First-principles data

With DD-PBE0 on HSE06 geometries, we obtain for the complex formed by H at an interstitial site and a Sc atom occupying a Zr lattice site in baddeleyite (zirconium oxide) (charge +1, spin 1/2, about C1 symmetry, nucleus: O with 3 Zr at 2.06 to 2.17 Å, 2.8 Å from the atom with the most spin) (remark: a lower, rearranged state exists) an isotropic ¹⁷O hyperfine coupling a of -3.72 MHz, an axial ¹⁷O hyperfine coupling b (A∥ = a + 2b) of -5.02 MHz, a quadrupole coupling eQVzz/h of ¹⁷O of 0.63 MHz and a net spin on the atom (in its Voronoi cell) of 0.028 electrons.

With rev-vdW-DF2, we obtain for the reaction SiI* → I* + Si* on Si-terminated Mo5Si3(110) (remark: not checked against measurements) a reaction energy (each species adsorbed separately) of -0.40 eV.